Calculated properties

Within HISS, a (010)-oriented PtYbGe surface (space group Pnma) (4.4 Å thin film) (remark: doubtful: it includes the strain energy of another functional's geometry) is found to have a surface energy per unit area of 1.0 J/m².
Within r2SCAN+SOC, a (010)-oriented Rh3Mn2Si surface (space group Cmmm) (6.3 Å thin film) (remark: doubtful: it includes the strain energy of another functional's geometry) is found to have a surface energy per unit area of 1.9 J/m².
Within r2SCAN+SOC, a (100)-oriented ZnPtRhTi surface (space group I-4m2) (10.0 Å thin film) is found to have a surface energy per unit area of 2.4 J/m².
Within PET-OMat-S (machine-learned potential), the (10-10) surface of SrMgAu2Ga2 (space group P-3m1) (15.4 Å film) is found to have a surface energy per unit area of 0.9 J/m².
The (11-20) surface of Hg2Zn2SeTe3 (space group P3m1) (10.9 Å film) was studied in HSEsol (remark: doubtful: it includes the strain energy of another functional's geometry), where its surface energy per unit area equals 0.2 J/m².
a (001)-oriented AuTi2 surface (space group I4/mmm) (16.7 Å thin film) was studied in r2SCAN+rVV10 (remark: doubtful: it includes the strain energy of another functional's geometry), where its surface energy per unit area equals 3.1 J/m².
a (0001)-oriented Ni2IrSc4 surface (space group R-3m) (14.4 Å thin film) was studied in DFT-HSE06 (remark: doubtful: it includes the strain energy of another functional's geometry), where its surface energy per unit area equals 1.0 J/m².
a (10-10)-oriented IrSc6As2 surface (space group P-62m) (19.0 Å thin film) was studied in DFT (LDA) (remark: doubtful: it includes the strain energy of another functional's geometry), where its surface energy per unit area equals 1.2 J/m².
a (10-11)-oriented Sn6V6La surface (space group P6/mmm) (4.2 Å thin film) was studied in SevenNet-l3i5 (machine-learned potential), where its surface energy per unit area equals 1.1 J/m².
Within PET-OMAD-S (machine-learned potential), the (11-20) surface of LaZnSi (space group P-6m2) (10.4 Å film) is found to have a surface energy per unit area of 1.1 J/m².
a (100)-oriented ScGeTe surface (space group P4/nmm) (5.7 Å thin film) was studied in AM05 (remark: doubtful: it includes the strain energy of another functional's geometry), where its surface energy per unit area equals 1.1 J/m².
Within DFT-PBEsol, a (001)-oriented Pt8Ta surface (space group I4/mmm) (7.8 Å thin film) is found to have a surface energy per unit area of 2.5 J/m².